Hf₄CuP (P4/mcc, #124), neutral V(Cu), Cu-rich chemical potentials
functional: DFT-r2SCAN
formation energy E_f: 1.43 eV

ordered Sn₀.₇₅Ge₀.₂₅ (P4̄m2, #115), neutral V(Ge), Ge-rich chemical potentials
functional: DFT-r2SCAN
formation energy E_f: 1.69 eV

Zr₄NiP (P4/mcc, #124), neutral V(Zr), Zr-rich chemical potentials
functional: DFT-r2SCAN
formation energy E_f: 3.26 eV

La₄Ni₃O₁₀ (La4310) (Cmce, #64), neutral V(Ni), Wyckoff position 8f (0, 0.14, 1.0), in the Ni-rich limit
functional: r²SCAN+U
formation energy E_f: 2.85 eV

Ru4Si3 (Pnma), neutral Si vacancy, site 4c at 0.15 0.25 0.97, Si-rich
functional: DFT-r2SCAN
formation energy E_f: 2.13 eV

cristobalite-like germanium diselenide (I4̄2d, #122), neutral V(Ge), Ge-rich chemical potentials
functional: r²SCAN+rVV10
formation energy E_f: 2.67 eV

Cu₃Al (Pmmn, #59), neutral V(Cu), Wyckoff 2a, (x, y, z) = (0.25, 0.25, 0.17), Cu-rich chemical potentials
functional: DFT-r2SCAN
formation energy E_f: 1.08 eV

HfNi2Si2 (I4/mmm), neutral Si vacancy, Si-rich
functional: DFT-r2SCAN
formation energy E_f: 2.72 eV